Simulation summary

DFT (r2SCAN) predicts that TiTa5Ir2 (P-4m2) has a ρ(300 K) of 24.0 μΩ·cm.
DFT (r2SCAN) gives SrAu5 (P6/mmm) a ρ(300 K) of 15.0 μΩ·cm.
DFT (r2SCAN) gives YCu2Ge2 (I4/mmm) a ρ(300 K) of 14.0 μΩ·cm.
PBEsol with spin–orbit coupling predicts that MoPd2Au (P4/mmm) has a ρ(300 K) of 9.7 μΩ·cm.
DFT (r2SCAN) gives CrB-type yttrium monosilicide a ρ(300 K) of 24.0 μΩ·cm. Measurements on YSi (Cmcm) find a resistivity of 51 μΩ cm (293 K).
DFT (r2SCAN) predicts that ZrTiN (Pmmn) has a ρ(300 K) of 41.0 μΩ·cm.
PBEsol with spin–orbit coupling gives neptunium (Pnma) a ρ(300 K) of 98.0 μΩ·cm. In the lab, Np (Pnma) shows a resistivity of 122 μΩ cm (α-Np, 293 K).
PBEsol with spin–orbit coupling gives TaRu3 (Pm-3m) a ρ(300 K) of 13.0 μΩ·cm.
DFT (r2SCAN) gives ZrPtCu4 (F-43m) a ρ(300 K) of 21.0 μΩ·cm.
DFT (r2SCAN) gives ErNiIn (P-62m) a ρ(300 K) of 44.0 μΩ·cm.
DFT (r2SCAN) predicts that NaIn (Fd-3m) has a ρ(300 K) of 28.0 μΩ·cm.
PBEsol with spin–orbit coupling predicts that Nb6AlTe (Pm-3) has a ρ(300 K) of 170.0 μΩ·cm.
DFT (r2SCAN) gives C15 MgCu2 a ρ(300 K) of 4.7 μΩ·cm. Experiment gives it a resistivity of 5.15 μΩ cm.
DFT (r2SCAN) predicts that Nb4GaSnC2 (P-6m2) has a ρ(300 K) of 27.0 μΩ·cm.
DFT (r2SCAN) predicts that NdNiC2 (Amm2) has a ρ(300 K) of 65.0 μΩ·cm.
PBEsol with spin–orbit coupling gives Ca2IrPdZn (Imm2) a ρ(300 K) of 15.0 μΩ·cm.